Calculated properties

Formula	Space group	System	Theory	Remark	Result
cubic perovskite BaNbO₃	Pm3̄m	-	optB88-vdW	doubtful	N(E) within ~0.4 eV of EF 0.289 states/eV per atom
CoSn₂ (cobalt distannide)	I4/mcm	Sc_Co center, 1 out of 8	TASK	-	N(E) within ~0.4 eV of EF 0.550 states/eV per atom
HfPdTe₄	P3̄m1	P_Te center (next to 3 Pd), 1 out of 16	rVV10	-	N(E) within ~0.4 eV of EF 0.389 states/eV per atom
UCuAs₂	P4/nmm	Ni_Cu center, 1 out of 8	PBEsol+SOC	-	N(E) within ~0.4 eV of EF 1.388 states/eV per atom; total spin magnetic moment of the cell 12.82 Bohr magnetons; largest single-site spin moment (m_max) 1.543 Bohr magnetons; magnitude of the largest atomic orbital magnetic moment 2.040 Bohr magnetons